formula	symmetry	system	theory	remark	result	measured
rocksalt NaCl	Fm-3m	neutral chlorine vacancy, 32 atoms per supercell	HSE06@PBE	-	calculated width of the largest electronic gap close to EF 4.734 eV; calculated HOMO-LUMO gap 0.862 eV; net spin magnetisation per cell 1 μ_B; largest local magnetic moment (spin contribution) 0.015 μ_B	undoped NaCl (NaCl type, Fm-3m): band gap = 8.5 eV
Ca2Al2O5	Ima2	Rh substituting for Al (4-fold site), 1 in 8	ωB97X	doubtful	calculated width of the largest electronic gap close to EF 7.423 eV	-
Na5CuO2Te	P4/mmm	neutral copper self-interstitial, 36 atoms per supercell	mBEEF	-	calculated width of the largest electronic gap close to EF 1.358 eV; calculated HOMO-LUMO gap 0.407 eV	-
BaLaMnNbO6	P1	neutral O vacancy (site 1 of 6), 30-atom cell	HSE06	not the ground state	calculated width of the largest electronic gap close to EF 1.348 eV; calculated HOMO-LUMO gap 1.348 eV; net spin magnetisation per cell 13 μ_B; largest local magnetic moment (spin contribution) 4.367 μ_B	-
PbSnSe2	-	sheet	rVV10	-	calculated width of the largest electronic gap close to EF 0.225 eV; calculated HOMO-LUMO gap 0.225 eV	-
GeS2	I-42d	gold at the germanium position, substituted fraction x = 1/10	r2SCAN	-	calculated width of the largest electronic gap close to EF 1.250 eV; calculated HOMO-LUMO gap 0.000 eV	undoped GeS2 (phase not stated): band gap = 3.4 eV
CsKPdH4	I-4m2	neutral palladium vacancy, 56 atoms per supercell	HSE06	-	calculated width of the largest electronic gap close to EF 2.853 eV; calculated HOMO-LUMO gap 2.853 eV	-
Ga3N2P	R3	neutral N vacancy (site 2 of 2), 24-atom cell	HSE06	-	calculated width of the largest electronic gap close to EF 1.076 eV; calculated HOMO-LUMO gap 0.000 eV	-